Computed values

ωB97M-V/C-PCM//B3LYP-D4 predicts that the aqueous cleavage of the Si-C bond of Si(OH)3-CH2Cl (a cluster model of a low-k film, as made or after a plasma) by acid hydrolysis with H3O⁺ (3 further explicit waters, etchant at 1 mol/L, an alternative to the lowest path found, associative path) (remark: this method missed its lab check; probably too high, as the hydronium must stay beside the bond) has a largest free energy barrier at 25 °C measured from the reactants or any preceding minimum of 202.3 kJ/mol.
PBE0-D3(BJ)/SMD//B3LYP-D4 predicts that the aqueous oxidation of the Si-Si bond of SiH(SiH3)F-SiH3 (a cluster model of silicon) by peracetic acid (3 further explicit waters, etchant at 1 mol/L, multistep oxidation) (remark: this method missed its lab check) has a largest free energy barrier at 25 °C measured from the reactants or any preceding minimum of 63.4 kJ/mol and a log10 of the pseudo-first-order Eyring rate constant per bond in s⁻¹ at 25 °C and 1 mol/L etchant of 1.7.
PBE0-D3(BJ)/SMD//B3LYP-D4 predicts that the reaction in water in which H2SO5 oxidizes the Si–H bond of SiH(SiH3)2–H (a molecular model of silicon) (3 further explicit waters, etchant at 1 mol/L, its parts already together, one-step oxidation) (remark: this method missed its lab check; B3LYP-D4 and ωB97M-V disagree, so the saddle may be misplaced) has a largest free energy barrier at 25 °C measured from the reactants or any preceding minimum of 113.6 kJ/mol and a lg(k/s⁻¹) per bond from Eyring theory at 25 °C and c(preassociated etchant) = 1 mol/L of -7.1.
r2SCAN-D4/SMD//B3LYP-D4 predicts that Si–O bond scission in aqueous Si(OSiH3)F2-OSiH3, a molecular model of SiO2, by H2O with the aid of H3PO4 (3 further explicit waters, etchant at 1 mol/L, an alternative to the lowest path found, associative path) (remark: this method missed its lab check) has a largest free energy barrier at 25 °C measured from the reactants or any preceding minimum of 60.9 kJ/mol.
DLPNO-CCSD(T)/CBS//B3LYP-D4 plus ωB97M-V/SMD solvation predicts that HF-assisted hydrolysis of the Si–H bond of the silicon cluster model Si(SiH3)3-H in aqueous solution (3 further explicit waters, etchant at 1 mol/L, associative path) (remark: this method missed its lab check) has a largest free energy barrier at 25 °C measured from the reactants or any preceding minimum of 159.0 kJ/mol and a log10 of the pseudo-first-order Eyring rate constant per bond in s⁻¹ at 25 °C and 1 mol/L etchant of -15.1.
ωB97M-V/C-PCM//B3LYP-D4 predicts that the cleavage of the Ge–Si bond by aqueous F⁻ in the GeH(SiH3)(OH)-SiH3 cluster model of SiGe (3 further explicit waters, etchant at 1 mol/L, direct path with no adduct) (remark: this method missed its lab check; ωB97M-V's barriers for Ge and SiGe are far above those from measured etch rates) has a largest free energy barrier at 25 °C measured from the reactants or any preceding minimum of 130.6 kJ/mol and a log10 of the pseudo-first-order Eyring rate constant per bond in s⁻¹ at 25 °C and 1 mol/L etchant of -10.1.
r2SCAN-D4/SMD//B3LYP-D4 gives rupture of the Si–O bond of Si(OSiH3)2(OH)-OSiH3 (a molecular model of SiO2) by H2PO4⁻-assisted water attack in aqueous medium (3 further explicit waters, etchant at 1 mol/L, an alternative to the lowest path found, associative path) (remark: this method missed its lab check) a largest free energy barrier at 25 °C measured from the reactants or any preceding minimum of 58.5 kJ/mol.
LC-ωPBE-D3(BJ)/SMD//B3LYP-D4 gives Si–N bond cleavage by F⁻ in the silicon nitride cluster model SiF3-NHSiH3 in aqueous solution (1 further explicit water, etchant at 1 mol/L, an alternative to the lowest path found, associative path) (remark: this method missed its lab check; with so few waters the separated reactants lie too high, so the etchant seems too reactive; ωB97M-V's Si-N barriers are far below those from measured etch rates) a largest free energy barrier at 25 °C measured from the reactants or any preceding minimum of 84.9 kJ/mol.